First-principles data

## PbBeBr4 (I41/amd)
r²SCAN+rVV10 results
enthalpy of formation: -1.05 eV/atom

## Ti4La2O11 (P6_3, #173)
r²SCAN results
enthalpy of formation: -3.43 eV/atom

## Be8Ni4Ti (I4/mmm, #139)
r²SCAN results
enthalpy of formation: -0.29 eV/atom

## Rh5Al3Mn2Be2Se16 (P2/m, #10)
r²SCAN results
enthalpy of formation: -0.75 eV/atom

## KTl3Cu4O4 (Cm)
r²SCAN+U results
enthalpy of formation: -0.77 eV/atom

## BiSn2Pt3 (Cmcm, #63)
r²SCAN results
enthalpy of formation: -0.48 eV/atom

## Sn3As4 (R-3, #148)
r²SCAN results
enthalpy of formation: 0.00 eV/atom

## Ga5Zn5Mo4 (Cmmm, #65)
r²SCAN results
enthalpy of formation: -0.09 eV/atom

## Ti4Os3 (I4/mmm)
r²SCAN results
enthalpy of formation: -0.70 eV/atom

## MgGe3O6 (P312, #149)
r²SCAN results
enthalpy of formation: -1.93 eV/atom

## AlCu (Pm-3m, #221)
r²SCAN+rVV10 results
enthalpy of formation: -0.16 eV/atom
expt.: AlCu (C2/m): formation enthalpy -9.8 kcal/mol (298 K)

## YBi2Te4 (R-3m)
rev-vdW-DF2 results
enthalpy of formation: -0.54 eV/atom

## RuMoSi (Pnma, #62)
r²SCAN results
enthalpy of formation: -0.40 eV/atom

## elpasolite LaNaCs2F6 (Fm-3m, #225)
r²SCAN results
enthalpy of formation: -3.54 eV/atom

## RuMn7O16 (Cmmm, #65)
r²SCAN+U results
enthalpy of formation: -1.76 eV/atom

## WZrO5 (P-1, #2)
r²SCANh results
enthalpy of formation: -2.88 eV/atom

## Ga3GeSbAs2 (Pmn2_1, #31)
r²SCAN+rVV10 results
enthalpy of formation: -0.28 eV/atom

## AuSr2O3 (C2/m, #12)
r²SCAN+rVV10 results
enthalpy of formation: -2.16 eV/atom

## BePtZr (Pnma, #62)
r²SCAN results
enthalpy of formation: -0.91 eV/atom

## YGe3 (Cmmm, #65)
r²SCAN results
enthalpy of formation: -0.47 eV/atom

## GaPrCsPS2 (Cmcm, #63)
r²SCAN+rVV10 results
enthalpy of formation: -1.45 eV/atom

## Zn2AsN3 (Imm2, #44)
r²SCAN results
enthalpy of formation: -0.06 eV/atom

## NbMgB4 (P6/mmm, #191)
PBEsol results
enthalpy of formation: -0.50 eV/atom

## BiCd2SbI4 (R3m)
r²SCAN+rVV10 results
enthalpy of formation: -0.51 eV/atom